Computed values

Q: What does r2SCAN+rVV10 give for RbK₂InCl₄ (P2/m)?
A: The NN K–Cl separation is 3.10 angstrom, the NN In–Cl separation is 3.20 angstrom and the NN Rb–Cl separation is 3.23 angstrom.

Task: estimate the r2SCAN+U+rVV10 result for K₃Ag₂MnCl₉ (P3̄m1).
Answer: NN Mn–Cl separation 2.43 angstrom, NN Ag–Cl separation 2.52 angstrom and NN K–Cl separation 3.49 angstrom

Q: What does r2SCAN+rVV10 give for KGdMgSe₃ (Cmcm)?
A: The NN Mg–Se separation is 2.51 angstrom, the NN Gd–Se separation is 2.90 angstrom and the NN K–Se separation is 3.33 angstrom.

Q: What does r2SCAN give for CaZnAl (R3̄m)?
A: The NN Zn–Al separation is 2.70 angstrom, the d_NN(Al–Al) is 2.81 angstrom, the NN Ca–Zn separation is 3.14 angstrom and the NN Ca–Al separation is 3.26 angstrom.